1. Ti₃Co₂Cu₃ (P-62m): SCAN+rVV10 (remark: doubtful: it includes the strain energy of another functional's geometry) energy of formation -0.23 eV per atom
2. ferberite (FeWO4) (P2/c), (001) surface, 7.4 Å film: r2SCAN meta-GGA ionization potential 5.62 eV
3. BaGa2Ge2 (P-3m1), (10-11) surface, 10.0 Å film: DFT (PBEsol) (remark: doubtful) work function 3.46 eV
4. V₂FePt₆ (P-62m), (10-10)-oriented surface, film 6.4 angstroms in thickness: r2SCAN+rVV10 (remark: not the ground state) work function 5.11 eV
5. MgZrRh (Pnma), Ir substituting for Rh, 1 in 8: BEEF-vdW density of states within about 0.4 eV of the Fermi level 0.620 states/eV per atom
6. Sc₄IrCu₂In (R-3m), (11-20)-oriented surface, film 7.0 angstroms in thickness: r2SCAN meta-GGA mean distance to the nearest neighbour 2.710 Å, distance between the film's outermost nuclei 5.279 Å, shortest distance between two atoms 2.603 Å
7. MgPtIn4 (I4/mcm): r2SCAN meta-GGA (remark: doubtful: it includes the strain energy of another functional's geometry) energy of formation -0.36 eV per atom
8. BeCdO₂ (I-42d): HSE06 hybrid DFT lattice constant a 4.624 Å, lattice constant c 7.748 Å, density 6.151 g/cm³, mean distance to the nearest neighbour 1.799 Å, shortest distance between two atoms 1.664 Å
9. Ti3Fe (Pm-3n): EAM (force field) Poisson's ratio (Hill average) 0.348, longitudinal speed of sound in a polycrystal 5.938 km/s, transverse speed of sound in a polycrystal 2.865 km/s, elastic Debye temperature 378.2 K
10. BaSrLa₂Co₄O₁₀ (I4/mmm): r2SCAN meta-GGA (remark: doubtful: the run may have ended in a false, metastable or unconverged electronic or spin state) net moment 0.70 μB per atom
11. TiAg2Cu3Al4 (Cm), (010) surface, 6.2 Å film: r2SCAN+D3(BJ)-ATM work function 4.27 eV
12. layered perovskite Sr₂Nb₂O₇ (Cmc2₁): HSE06 hybrid DFT calculated band gap 4.17 eV [measured: band gap = 3.9 eV (layered perovskite)]
13. B2 RhAl (Pm-3m), Zn(Rh), substitution level 1/32: r2SCAN meta-GGA (remark: doubtful) substitution energy 2.71 eV
14. InAl₃N₄ (P2₁), Si(N) (site 1 of 4), substitution level 1/16: HISS calculated gap between filled and empty levels 1.550 eV, net spin moment of the cell 1 μB, largest spin moment on one atom 0.295 μB
15. Ti₅Ge (Cmmm), (010)-oriented surface, film 6.4 angstroms in thickness: HSE06 hybrid DFT work function 4.48 eV
16. Cd4FeOSe4 (I-4): CHGNet 0.3.0 (machine-learned potential) (remark: without LO-TO splitting) top optical phonon 381 cm⁻¹
17. ZnAl₂Te₄ (I-4), Pb(Al) (site 2 of 2), substitution level 1/10: HSE06 hybrid DFT calculated widest gap near the Fermi level 1.186 eV, net spin moment of the cell 1 μB, largest spin moment on one atom 0.157 μB
18. WMoCrC3 (P-6), Ti substituting for Cr, 1 in 6: optB86b-vdW (remark: doubtful: it includes the strain energy of another functional's geometry) substitution energy -0.34 eV
19. SrAu₂ZnGa (I-4m2): r2SCAN meta-GGA density of states within about 0.4 eV of the Fermi level 0.437 states/eV per atom
20. NiSiP2 (P-4m2), neutral Si-on-P antisite, 32-atom cell: DFT-LDA density of states within about 0.4 eV of the Fermi level 0.402 states/eV per atom
21. SnSSe (P2/m), sheet, 1 layer: PBEsol+D3(BJ) ionization potential 6.20 eV
22. HfV₂O₆ (C2/m), (110)-oriented surface, film 9.7 angstroms in thickness: HISS ionization potential 7.71 eV
23. TaTiCo₆ (Cmmm): PBEsol+DMFT largest lasting moment of a d shell in the paramagnet 0.435 μB, mass enhancement of the quasiparticles 1.657
24. SrNi2Si2 (I4/mmm): MACE-MPA-0 (machine-learned potential) (remark: without LO-TO splitting) top optical phonon 290 cm⁻¹
25. rocksalt YSb, (001)-oriented surface, film 12.2 angstroms in thickness: HSE12 (remark: doubtful: it includes the strain energy of another functional's geometry) surface energy 0.59 J/m²
26. HfV (Pm-3m): r2SCAN meta-GGA bulk modulus 117 GPa
27. Ni₂Si (Pmmn), (010)-oriented surface, film 5.6 angstroms in thickness: HSEsol (remark: doubtful: it includes the strain energy of another functional's geometry) surface energy 2.30 J/m²
28. Ga₂SeS (P-6m2): HSE06+D3(BJ) calculated widest gap near the Fermi level 1.970 eV, calculated gap between filled and empty levels 1.970 eV
29. Mg₇Sn (I4/mmm), (100)-oriented surface, film 8.9 angstroms in thickness: BEEF-vdW (remark: doubtful) density of states within about 0.2 eV of the Fermi level 0.441 states/eV per atom
30. La₂GaN₃ (C2/c), (001)-oriented surface, film 17.8 angstroms in thickness: DFT (PBEsol) surface energy 1.34 J/m²
31. Cu₂HfS₂Se (C2/m), (001)-oriented surface, film 13.3 angstroms in thickness: vdW-DF3-opt2 calculated band gap 0.70 eV
32. Sn₅Ge₂Si₃ (Imm2), V(Ge)[0] (site 1 of 2), pure-element reservoirs, 30-atom supercell: PET-OMat-S (machine-learned potential) defect formation energy 0.31 eV